DFT (PBEsol) run on PoAlGaS4 [I-4] finished: static permittivity = 13.0
PET-OMAD-S (machine-learned potential) run on Cu3Sn [P63/mmc], +2% equibiaxial strain in (0001), other strain components zero finished: lowest optical phonon at the zone centre (negative if imaginary) = 44.03 cm⁻¹